DFT results

TaN (P-62m), interstitial magnesium (Mg_i) diffusion by RPBE on r2SCAN geometries (remark: not checked against measurements) -> migration barrier (along [001]) 0.62 eV, migration barrier (in all three dimensions) 0.66 eV
gaseous SeCl(NEt2), name: chloro(diethylamido)selenium by PBE0-D3(BJ)//ωB97X-D3(BJ) (remark: not checked against measurements) -> vertical ionization energy 8.41 eV, adiabatic electron affinity (the anion is in loosely held pieces) 1.68 eV
HfC (Fm-3m), tungsten interstitial (W_i) by r²SCAN (remark: not checked against measurements) -> solution energy (against bulk W) 10.00 eV
A-La2O3, silicon substitutional on lanthanum (Si_La), charge 0, spin 1/2, about Cs symmetry, nucleus: Si with 4 O at 1.65 to 1.68 Å, part of the defect, 3.95 Å from the atom with the most spin by r2SCAN on HSE06 geometries (remark: this charge is never the stable one; probably depends on the cell's size; the isotropic part lacks core polarization) -> isotropic ²⁹Si hyperfine coupling a -15.2 MHz, axial ²⁹Si hyperfine coupling b (A∥ = a + 2b) -0.37 MHz
H interstitial in the interfacial region of amorphous SiO2 on the (-201) surface of β-Ga2O3, 5.2 Å into the β-Ga2O3 from interface 2, bonded to 1 O at charge +1, bonded to 2 Ga at charge -1 by HSE (remark: one site in one model; a metastable level; the H stays a proton, with its electrons on the stack's own atoms; this method missed its lab check) -> transition level above valence band of β-Ga2O3 (0/-1) 3.21 eV, transition level below conduction band of β-Ga2O3 (0/-1) 0.98 eV, transition level above valence band of amorphous SiO2 (0/-1) 3.61 eV, transition level below conduction band of amorphous SiO2 (0/-1) 3.86 eV
monoclinic HfO2 (P21/c), titanium–tin complex (Ti_Hf–Sn_Hf), charge +1, spin 1/2, about C1 symmetry, nucleus: O with 1 Ti at 2.06 Å, 1 Hf at 2.23 Å and 1 Sn at 2.27 Å, with the most spin by r2SCAN on HSE06 geometries (remark: in a test radical the isotropic part was over 25% off the all-electron value) -> isotropic ¹⁷O hyperfine coupling a -84.4 MHz, axial ¹⁷O hyperfine coupling b (A∥ = a + 2b) -106 MHz
Ga-Zn-O in the amorphous phase (Ga:Zn at. ratio 2:1), O atom (bonded to 3 Ga and 1 Zn; to 2 Ga and 1 Zn without the defect; 3.43 Å from the defect) at interstitial H (charge -1; as a hydroxyl; nearest metals Ga at 2.4 Å, Ga at 2.4 Å, Ga at 2.6 Å, Ga at 2.9 Å and Ga at 3.0 Å) by r²SCAN (remark: such values missed their lab check; a learned potential made the glass; metals trap two of the electrons; includes a lasting rearrangement of the glass; the sign means little, as η is near 1) -> quadrupole coupling C_Q of ¹⁷O -3.19 MHz, field-gradient asymmetry η 0.99
In-Zn-O in the amorphous phase (In:Zn at. ratio 1:3), Zn atom (neighbours O at 1.94, 1.98 and 2.00 Å; H at 1.64 Å; nearest metal Zn at 2.74 Å; 1.64 Å from the defect) at an O vacancy holding one H (charge -1; as H on metal; the missing O was bonded to 2 In and 2 Zn; nearest metals Zn at 1.9 Å, In at 1.9 Å, Zn at 2.1 Å, In at 2.4 Å and Zn at 2.7 Å) by LAK on r2SCAN geometries (remark: such values missed their lab check; a learned potential made the glass; it may ionize in a larger cell; metals trap two of the electrons, and in HSE06 such forms are almost never as stable as charge +1) -> quadrupole coupling C_Q of ⁶⁷Zn -11.6 MHz, field-gradient asymmetry η 0.39
diamond cubic Si (Fd-3m), chromium–zinc complex (Cr_i–Zn_Si), charge +1, spin 3/2, about C3v symmetry, nucleus: Si with 4 Si at 2.34 to 2.40 Å and 1 Cr at 2.57 Å, 2.57 Å from the atom with the most spin, mean of 3 alike by PBEsol on HSE06 geometries (remark: may be spin-contaminated) -> net spin on the atom (in its Voronoi cell) 0.069 electrons
alpha-cristobalite SiO2 (101) surface carrying 4.9 × 10¹⁴ single silanols/cm², band of the Si-O stretch of OH bonded to Si (mixed with the bend of OH bonded to Si; motion of the slab's own bonds; one mode per cell) at the reacting site after the step O-HfCl3* + H → O-HfCl2* + HCl (earlier: HfCl4 binds at O-H and loses Cl as HCl), 1.6 nm² supercell by rev-vdW-DF2 (remark: the product may have lower forms) -> mean length of the stretching bonds 1.653 Å
amorphous In-Ga oxide (In:Ga = 1:5), O atom (neighbours Ga at 1.87 Å (which has 4 O), Ga at 1.88 Å (4 O), Ga at 1.97 Å (4 O); 1.99 Å from the defect) at an O vacancy (charge +2; the missing O was bonded to 1 In and 2 Ga; nearest metals Ga at 2.1 Å, Ga at 2.3 Å, In at 2.4 Å, Ga at 3.1 Å and Ga at 3.2 Å) by r2SCAN ΔSCF (remark: not checked against measurements; a learned potential made the glass; includes a lasting rearrangement of the glass; without the cell's charged background, about 0.2 eV higher per unit of positive charge) -> core-level O 1s binding-energy shift (relative to its element's mean in the defect-free film) 0.57 eV
α-Al2O3 (R-3c), Ga on Al's site next to a vacancy of O, charge -1, spin 1/2, about C1 symmetry, nucleus: O with 3 Al at 1.75 to 1.85 Å, 2.56 Å from the atom with the most spin by HSE -> principal ¹⁷O hyperfine value (smallest in size) -88.3 MHz, principal ¹⁷O hyperfine value (middle in size) -88.5 MHz, principal ¹⁷O hyperfine value (largest in size) -122 MHz, core-polarization part of the isotropic ¹⁷O hyperfine coupling 7.66 MHz
rutile-type GeO2(110) slab with 5.6 HCl per nm² adsorbed on its originally bare surface, surface unit cell of 1.07 nm² by r2SCAN+rVV10 (remark: from a provisional projection; sensitive to the slab's thickness) -> mean Cl-Ge ICOHP (added Cl bonded to 1 Ge) -5.50 eV, mean Cl-Ge bond order ICOBI (added Cl bonded to 1 Ge) 0.69
AlN(0001), with three F for every four top Al atoms, Cl atom (bonded to Al) of intact adsorbed AlCl3, coverage 1.00 per nm² by r2SCAN ΔSCF on r2SCAN+rVV10 geometries (remark: its lab check passed, but had no case like this; the slab has an unscreened polarization field; partly dissociated, with a bond stretched by over 18%; the slab's own field lowers the top's lines by roughly 0.55 eV against the substrate's; at best metastable, as a reacted form is lower; a bond of the surface opens) -> core-level Cl 2p3/2 binding energy (from the vacuum level of the adsorbate-free surface, calibrated to one measured line) 205.23 eV
Si2N2O (Cmc21), Sc on Si's site, charge +1, spin 1, about C1 symmetry, nucleus: Si with 1 O at 1.61 Å and 3 N at 1.71 to 1.76 Å, 1.76 Å from the atom with the most spin by DD-PBE0 on HSE06 geometries (remark: the isotropic part lacks core polarization) -> isotropic ²⁹Si hyperfine coupling a 13.1 MHz, axial ²⁹Si hyperfine coupling b (A∥ = a + 2b) -0.17 MHz
product complex of the gas-phase abstraction MoCp2Cl2 + H → MoCp2Cl + HCl, doublet spin state by PBE0-D3(BJ)//ωB97X-D3(BJ) (remark: not checked against measurements) -> enthalpy at 298 K relative to the separated reactants -172.6 kJ/mol
SiH3SiH2 adsorbed on the silicon-terminated (112) face of tetragonal WSi2 already carrying 14.5 silicon adatoms per square nanometer, 1.24 nm² surface supercell by rev-vdW-DF2 (remark: this method missed its lab check on clean surfaces; an adsorbed state may be short-lived; the search may have missed a lower arrangement of the layer) -> formation energy (against SiH4(g) and H2(g)) -1.01 eV, change in adsorption energy from the clean surface (positive if weaker) -0.05 eV
near-interface V_O–F complex for a-Al2O3 on SnO(001), depth in a-Al2O3 = 1.1 Å, relative to interface 1 by HISS (remark: one site in one model; shallow levels aren't counted) -> stable charge across the gap of SnO 1 e
Al(iPr-amd)(C2H5)2 adsorbed on Al/Cu-terminated η2-CuAl(001) (axes b < c < a), iPr-amd: N,N'-diisopropylacetamidinate by optB88-vdW//rev-vdW-DF2 (remark: the same calculation in rev-vdW-DF2 missed its lab check on binding energies; some starts fell apart, so it may be short-lived) -> harmonic free energy of adsorption at 10 Pa (200 °C) 0.30 eV, harmonic free energy of adsorption at 10 Pa (300 °C) 0.68 eV, harmonic free energy of adsorption at 10 Pa (400 °C) 1.05 eV
zinc-blende InP, phosphorus–nitrogen complex (P_In–N_P), charge +1, spin 1/2, about C3v symmetry, nucleus: P with 3 P at 2.26 Å, part of the defect, 3.23 Å from the atom with the most spin by r2SCAN on HSE06 geometries (remark: this charge is never the stable one) -> net spin on the atom (in its Voronoi cell) 0.053 electrons
the second transition state in the aqueous cleavage of the Si-Si bond of SiH2F-SiH3 (a cluster model of silicon) by HF with H3O⁺, 3 further explicit waters, etchant at 1 mol/L, its parts already together, associative path; at this point: Si-Si breaks and H transfer by ωB97M-V/SMD//B3LYP-D4 -> Si-Si Wiberg bond order (bond to the leaving group) 0.44, intrinsic atomic orbital charge on the central Si 1.32 e, intrinsic atomic orbital charge on the leaving Si -0.08 e
crystalline BP (F-43m) containing 3.12 O_P impurities per hundred P sites (1.3×10²¹ cm⁻³), ordered doping, neutral 3m-symmetry centers, lattice parameters constrained to undoped r2SCAN values, excluding spin-orbit coupling by TASK on r2SCAN geometries (remark: not checked against measurements) -> shift of the valence band edge on doping (aligned at the host's cores) -0.148 eV, spectral weight kept by the valence band edge 79 %, share of the valence band edge on O 1.8 %, spin splitting of the valence band edge (minority minus majority) 0.068 eV, shift of the conduction band edge on doping (aligned at the host's cores) 0.073 eV, spectral weight kept by the conduction band edge 89 %
Ge(111), with one H on each top Ge atom, etch step (*Ge)2GeH2 + H(g) → (*Ge)GeH3 + *Ge• (H• breaking the Ge-Ge back bond; once the site has reacted with 1 H2), 1.25 nm² cell by r2SCAN+rVV10 (remark: includes the relief of any strain from the step before) -> length of the new Ge-H bond in the product 1.54 Å
Ga-Zn-O in the amorphous phase (Ga:Zn at. ratio 5:1), Ga atom (bonded to 4 O; to 5 O without the defect; 3.51 Å from the defect) at an O vacancy holding two H (charge 0; as two H on metals; the missing O was bonded to 3 Ga; nearest metals Ga at 1.7 Å, Ga at 1.9 Å, Ga at 2.0 Å, Ga at 3.2 Å and Zn at 3.2 Å) by LAK on r2SCAN geometries (remark: such values missed their lab check; a learned potential made the glass; includes a lasting rearrangement of the glass) -> quadrupole coupling C_Q of ⁷¹Ga 21.1 MHz